Calculated properties

With r²SCAN, we obtain for CaAl12O19 in P63mc an rms atomic displacement of calcium per Cartesian direction at 298 K of 0.133 angstrom, an rms atomic displacement of aluminum per Cartesian direction at 298 K of 0.059 angstrom and an rms atomic displacement of oxygen per Cartesian direction at 298 K of 0.065 angstrom.
Calculations on monoclinic LaAs2P in Pm with r²SCAN (remark: without LO-TO splitting) yield a highest-frequency Γ mode without LO–TO splitting of 358 1/cm.
With r²SCAN, we obtain for the In 3d core level of MgIn2GeN4 in I-42m (reference: indium, in space group 139) a core-electron binding energy (CEBE) measured from the VB top of 442.88 eV, a core-level binding energy shift of -1.02 eV, an initial-state term of the binding energy shift ΔEB of -2.17 eV and a final-state screening contribution to the chemical shift of 1.15 eV.
Calculations on orthorhombic CaMgSnO4 in Imma with r²SCAN yield a r.m.s. amplitude of vibration of calcium parallel to the a axis at 298 K of 0.081 angstrom, a root-mean-square displacement of calcium atoms along b at 298 K of 0.082 angstrom, a u_rms,∥c(Ca, 298 K) of 0.080 angstrom, a r.m.s. amplitude of vibration of magnesium parallel to the a axis at 298 K of 0.081 angstrom, a root-mean-square displacement of magnesium atoms along b at 298 K of 0.082 angstrom and a u_rms,∥c(Mg, 298 K) of 0.082 angstrom.